DFT results

ωB97X-D3(BJ) gives a ligand-transfer intermediate in the gas-phase reaction Rh(CH2CHCH2)3 + BCl3 → Rh(CH2CHCH2)2Cl + BCl2CH2CHCH2 (singlet, both breaking and forming bonds present) a r(B–C) for the bond made in the reaction of 1.60 Å and a B-C Mayer bond order (bond formed by the reaction) of 1.06. PBE0-D3(BJ) gives gaseous B(nPr)Cl2 a d_B-C (central atom-ligand bond) of 1.555 Å, a d_B-Cl (central atom-ligand bond) of 1.754 Å, an IAO atomic charge at the B centre of 0.24 e and a net atomic charge of the central boron atom by Bader partitioning of 2.02 e.